First-principles data

Calculations on neutral antisite Ni on the Sn sublattice (site 3 of 3) in Sr2PdNi3Sn4 (P-4m2, #115) (30-atom cell) with AM05 yield a D(E) averaged from about 0.4 eV below to about 0.4 eV above EF of 0.669 states/eV per atom. Calculations on a Ga dopant on a Cu site in copper chromite (I41/amd, #141) (1 in 4) with optPBE-vdW yield a D(E) averaged from about 0.4 eV below to about 0.4 eV above EF of 0.434 states/eV per atom, a spin polarisation in the vicinity of the Fermi level of 96.93 %, a net magnetic moment of the simulation cell (spin only) of 22 μ_B and a max. atomic spin moment ms of 2.734 μ_B. With vdW-DF3-opt1, we obtain for neutral antisite Co on the Nb sublattice (next to 3 Co, 9 Cu, 1 Nb and 3 Ta) in TaNbCo2Cu2 (Cm, #8) (36-atom cell) a D(E) averaged from about 0.4 eV below to about 0.4 eV above EF of 1.114 states/eV per atom. Calculations on Ni9Sn2Sb (I4/mmm) with LDA yield a D(E) averaged from about 0.4 eV below to about 0.4 eV above EF of 0.856 states/eV per atom. With GGA-PBEsol, we obtain for Ti2Ru3Ga (P4/mmm, #123) (remark: doubtful) a D(E) averaged from about 0.4 eV below to about 0.4 eV above EF of 0.439 states/eV per atom. Calculations on Sn2In3AuS8 (R3m) with r²SCAN yield a D(E) averaged from about 0.4 eV below to about 0.4 eV above EF of 0.092 states/eV per atom. With LDA, we obtain for YRh4Si2 (P42/mnm) a D(E) averaged from about 0.4 eV below to about 0.4 eV above EF of 0.666 states/eV per atom. With LDA, we obtain for Mg2Rh5AlB2 (P4/mbm, #127) a D(E) averaged from about 0.4 eV below to about 0.4 eV above EF of 0.287 states/eV per atom. Calculations on neutral antisite Ta on the Pd sublattice (site 4 of 4) in Y2TaPd9 (P4/mmm, #123) (24-atom cell) with r²SCAN yield a D(E) averaged from about 0.4 eV below to about 0.4 eV above EF of 0.422 states/eV per atom. With HSE12s, we obtain for MgCo (Fd-3m) a D(E) averaged from about 0.4 eV below to about 0.4 eV above EF of 0.298 states/eV per atom, a spin polarisation in the vicinity of the Fermi level of -9.52 % and a max. atomic spin moment ms of 2.419 μ_B. With LDA, we obtain for Ti2In (I4/mmm, #139) a D(E) averaged from about 0.4 eV below to about 0.4 eV above EF of 1.014 states/eV per atom. With HSE, we obtain for a neutral Rh-on-Pd antisite in RhPdZnGa (P4mm) (32-atom cell) a D(E) averaged from about 0.4 eV below to about 0.4 eV above EF of 0.217 states/eV per atom.